DFT results

According to VASP (PBEsol), germanium grown at 900 °C with gallium and antimony doping concentrations of 10^18 and 10^19.8 cm⁻³ has a log10 p (cm^-3) of 17.13, a log10 of the compensating charge density in e/cm³ of 19.8 and a dopant supersaturation of 0.189 eV. According to VASP (PBEsol with hybrid band edges), ZnTe, doped with 10^17.4 cm⁻³ P, grown at 1000 °C with anion share 0.5 and 10^0 bar of hydrogen, annealed at 400 °C has a log10 p (cm^-3) of 17.55, a log10 of the compensating charge density in e/cm³ of 14.45 and a dopant supersaturation of -0.805 eV. According to VASP (PBEsol with hybrid band edges), MoSe2 with 30% MoTe2, doped with 10^20.6 cm⁻³ Nb, grown at 800 °C with anion share 0.6 has a log10 p (cm^-3) of 20.60, a base-10 logarithm of the equilibrium solubility in cm⁻³ of 20.61 and a dopant supersaturation of -0.00606 eV. At the DFT code (r²SCAN) level, GaAs, doped with 10^18.1 cm⁻³ Zn, grown at 600 °C with anion share 0.5 shows a log10 p (cm^-3) of 18.04 and a dopant supersaturation of -0.848 eV. According to HSE06 defect energies in mass action, 4H-SiC, doped with 10^19.3 cm⁻³ Al, grown at 1900 °C with anion share 1 has a log10 p (cm^-3) of 18.10, a log10 of the compensating charge density in e/cm³ of 15.02 and a dopant supersaturation of -0.514 eV. At the DFT code (r²SCAN) level, a crystal of SnS with lithium doping of 10^18.32 per cm³, thermally annealed at 250 °C following 350 °C growth at anion share 1 under hydrogen at 10^−2 bar (remark: hydrogen from H2 or its compound with the anion, whichever gives it the lower chemical potential) shows a log10 p (cm^-3) of 19.63, a base-10 logarithm of the equilibrium solubility in cm⁻³ of 20.27 and a dopant supersaturation of -0.376 eV. At the HSE (33% exact exchange) defect energies in mass action level, AlSb–33% GaSb solid solution with 10^19.9 cm⁻³ Zn doping, grown at 700 °C (anion share 0.6) shows a log10 p (cm^-3) of 19.90, a log10 of the compensating charge density in e/cm³ of 16.5 and a dopant supersaturation of -0.165 eV. At the HSE (33% exact exchange) defect energies in mass action level, a crystal of ZnSe with nitrogen doping of 10^18 per cm³, thermally annealed at 800 °C following 800 °C growth at anion share 0 under hydrogen at 10^0 bar shows a log10 p (cm^-3) of 17.74.